First-principles data

Q: What does RPBE//rev-vdW-DF2 give for the reaction Ta(N(CH3)2)5(g) + 6 NH3(g) → TaN(s) + 10 HCN(g) + 19 H2(g) (remark: this method missed its lab check, putting depositions too far uphill)?
A: The ΔE_elec of reaction is 19.41 eV, the reaction free energy at 200 °C with each gas at 1 bar is 0.81 eV, the reaction free energy at 300 °C with each gas at 1 bar is -2.14 eV and the reaction free energy at 400 °C with each gas at 1 bar is -5.13 eV.

Task: estimate the r2SCAN+rVV10//rev-vdW-DF2 result for the reaction Zr(CH3O)(MeCp)2(CH3)(g) + 2 SiH4(g) → ZrSi2(s) + MeCpH(g) + cyclo[C(CH2)CHCHCHCH](g) + 1/2 C2H4(g) + HCHO(g) + 5 H2(g) (MeCpH: 1-methylcyclopentadiene) (remark: this method missed its lab check, putting depositions too far uphill).
Answer: ΔE_elec of reaction 4.95 eV, reaction free energy at 200 °C with each gas at 1 bar 1.07 eV, reaction free energy at 300 °C with each gas at 1 bar 0.38 eV and reaction free energy at 400 °C with each gas at 1 bar -0.33 eV

Task: estimate the rev-vdW-DF2 result for the reaction TiCpCl3(g) + 7/2 SiH4(g) → TiSi2(s) + CpH(g) + 3/2 SiCl2(g) + 13/2 H2(g) (remark: this method missed its lab check, putting depositions too far uphill).
Answer: ΔE_elec of reaction 2.48 eV, reaction free energy at 200 °C with each gas at 1 bar -0.32 eV, reaction free energy at 300 °C with each gas at 1 bar -0.84 eV and reaction free energy at 400 °C with each gas at 1 bar -1.39 eV

Task: estimate the r2SCAN+rVV10//rev-vdW-DF2 result for the reaction 1/3 Al(CH3)3(g) + 1/3 [CuCl]3(g) → Cu(s) + 1/3 AlCl3(g) + CH3(g) (remark: this method missed its lab check, putting depositions too far uphill).
Answer: ΔE_elec of reaction 0.24 eV, reaction free energy at 200 °C with each gas at 1 bar -0.21 eV, reaction free energy at 300 °C with each gas at 1 bar -0.29 eV and reaction free energy at 400 °C with each gas at 1 bar -0.37 eV

Task: estimate the RPBE//rev-vdW-DF2 result for the reaction 11/3 Ni2Al3(s) + Ni(tmeda)Cl2(g) → 25/3 NiAl(s) + 2 AlN(s) + 2 C(s) + 1/3 [AlCl3]2(g) + 4 CH4(g) (tmeda: tetramethylethylenediamine) (remark: this method missed its lab check, putting depositions too far uphill).
Answer: ΔE_elec of reaction -9.40 eV, reaction free energy at 200 °C with each gas at 1 bar -12.21 eV, reaction free energy at 300 °C with each gas at 1 bar -12.70 eV and reaction free energy at 400 °C with each gas at 1 bar -13.18 eV

Task: estimate the rev-vdW-DF2 result for the reaction Pt(CH3)3Cp(g) → Pt(s) + 9/2 C(s) + 7/2 CH4(g) (remark: this method missed its lab check, putting depositions too far uphill).
Answer: ΔE_elec of reaction -4.91 eV, reaction free energy at 200 °C with each gas at 1 bar -6.23 eV, reaction free energy at 300 °C with each gas at 1 bar -6.48 eV and reaction free energy at 400 °C with each gas at 1 bar -6.71 eV

Q: What does RPBE//rev-vdW-DF2 give for the reaction NiCp(NO)(g) + 4 N2O(g) → Ni(s) + 5 CO(g) + 5/2 H2(g) + 9/2 N2(g) (remark: this method missed its lab check, putting depositions too far uphill)?
A: The ΔE_elec of reaction is -6.22 eV, the reaction free energy at 200 °C with each gas at 1 bar is -12.14 eV, the reaction free energy at 300 °C with each gas at 1 bar is -13.18 eV and the reaction free energy at 400 °C with each gas at 1 bar is -14.23 eV.

Task: estimate the r2SCAN+rVV10//rev-vdW-DF2 result for the deposition of solid Mo from MoCl5 vapor and 5/3 equiv of gaseous Al(CH3)3 with 5/3 AlCl3 and 5/2 C2H6 as gaseous byproducts (remark: this method missed its lab check, putting depositions too far uphill).
Answer: ΔE_elec of reaction -6.06 eV, reaction free energy at 200 °C with each gas at 1 bar -6.26 eV, reaction free energy at 300 °C with each gas at 1 bar -6.34 eV and reaction free energy at 400 °C with each gas at 1 bar -6.40 eV